When Ta2VRu5 (Pbam) is calculated with DFT-r2SCAN, the unscreened intraband plasma energy is 3.29 eV, the lowest of the three principal unscreened plasma energies is 2.81 eV, the lowest plasmon frequency is 11.15 eV, the solar absorptance at zero transmittance is 41 %, the luminous transmittance of a 10 nm thick film is 11 % and the width of the photon-energy range with hyperbolic dispersion is 0.00 eV.
We ran DFT-r2SCAN on V3SiC (Pnma, no. 62) and found that its unscreened intraband plasma energy is 2.70 eV, its lowest of the three principal unscreened plasma energies is 2.40 eV, its solar absorptance at zero transmittance is 43 %, its luminous transmittance of a 10 nm thick film is 21 % and its average interband contribution to Im(ε) in the 800–2500 nm range is 41.